DFT results

Formula	Symmetry	Case	Method	Lattice constant a [Å]	Lattice constant b [Å]	Lattice constant c [Å]	Density [g/cm³]	Mean distance to the nearest neighbour [Å]	Shortest distance from Te to its first shell of neighbours [Å]
HgZn₅Te₆	Cm, no. 8	-1% biaxial strain in the (100) plane	r2SCAN meta-GGA	7.607	12.99	7.502	6.132	2.643	2.617